Simulation summary

With one-shot HSE06 on r2SCAN+rVV10 orbitals and geometries, we obtain for a free-standing (011) film of 8 cation layers cut from polar orthorhombic (Pca21) ZrO2 (polar axis c, with 3 × (O replaced by 2 F) on each face per 38 Å² cell) (remark: not checked against measurements) an E(parent bulk) − E(monoclinic P21/c bulk) of 62.4 meV per cation.

Calculations on an unsupported (111) nanosheet comprising 5 cationic layers of orthorhombic Pbcn-Hf0.5Zr0.5O2 (clean slab, Hf and Zr on alternating planes, indexed to a 4.9 × 5.7 × 5.2 Å bulk cell) with PBEsol on r2SCAN+rVV10 geometries (remark: not checked against measurements) yield an E(parent bulk) − E(monoclinic P21/c bulk) of 146.2 meV per cation.

Calculations on a free-standing (112) film of 7 cation layers cut from tetragonal (P42/nmc) HfO2 (indexed on a 3.6 × 3.6 × 5.2 Å cell, bare) with HSE06 on r2SCAN+rVV10 geometries (remark: not checked against measurements) yield an E(parent bulk) − E(monoclinic P21/c bulk) of 154.7 meV per cation.